Calculated properties

Calculations on the (11-20) surface of In<sub>2</sub>Ga<sub>2</sub>AlAs<sub>5</sub> (space group R3m) (slab thickness = 8.3 Å) with GGA-PBEsol yield a valence band maximum below the vacuum level of 5.04 eV.
Calculations on MgBrI (space group P3m1) with HSE06@PBE yield a calculated minimum direct band gap of 4.181 eV.
With GGA-PBE, we obtain for the (010) surface of InGa<sub>4</sub>AlN<sub>6</sub> (space group Cm) (slab thickness = 14.7 Å) a surface energy per unit area of 1.53 J m-2.
With DFT-LDA, we obtain for the (110) surface of CoAgAl<sub>2</sub> (space group P4/mmm) (slab thickness = 8.2 Å) a work function Φ of 4.89 eV.
Calculations on GeSiO<sub>4</sub> (space group C222<sub>1</sub>) with GGA-PBE yield a V/N of 15.3 Å3/atom.
Calculations on a neutral vacant Al site in AlN (space group F-43m) (32-atom host supercell, N-rich regime) with GGA-PBEsol yield a formation energy of 6.48 eV.
Calculations on AgPt (space group P4/mmm) with GGA-PBE (remark: doubtful) yield an electronic density of states near the Fermi level (within about 0.4 eV) of 0.666 states/eV per atom.
With GGA-PBE, we obtain for P-site Ge in Al<sub>2</sub>PAs (space group P-4m2) (on 1 of 8 sublattice sites) (remark: doubtful: it includes the strain energy of another functional's geometry) a ΔE<sub>sub</sub> of 2.20 eV.
With SevenNet-0+D3(BJ) (machine-learned potential), we obtain for a neutral vacant O site (site 2 of 3) in Mg<sub>4</sub>ZnO<sub>5</sub> (space group R-3m) (40-atom cell, chemical potentials of the pure elements) a formation energy of 7.78 eV.
Calculations on a sheet of MoReSe<sub>4</sub> (space group Cm) (1 monolayer) with rev-vdW-DF2 yield a work function Φ of 4.45 eV.
Calculations on the (10-10) surface of hcp Ag (slab thickness = 9.9 Å) with GGA-PBE yield a work function Φ of 4.40 eV. In experiments on Ag (Fm-3m), the work function is 4.64 eV.
With r2SCAN meta-GGA, we obtain for the (110) surface of 3C-SiC (space group F-43m) (6.2 Å film, hydrogen-capped) an electron affinity of 2.48 eV.
With GGA-PBE, we obtain for VTa<sub>3</sub>Si<sub>4</sub> (space group Pmm2) an electronic density of states near the Fermi level (within about 0.4 eV) of 0.432 states/eV per atom.
With GGA-PBE, we obtain for a neutral Rb vacancy in RbFeTe2 (space group C2/c) (32-atom cell) a calculated maximum gap around the Fermi energy of 0.234 eV and a calculated electronic gap between occupied and empty levels of 0.000 eV.
With rev-vdW-DF2, we obtain for MoNbTe4 (space group P-6m2) (remark: doubtful) a unit cell dimension c of 13.80 Å.
With MACE-MPA-0 (machine-learned potential), we obtain for InBP<sub>2</sub> (space group R3m) (remark: without LO-TO splitting) a highest optical phonon frequency at Γ of 596 cm^-1.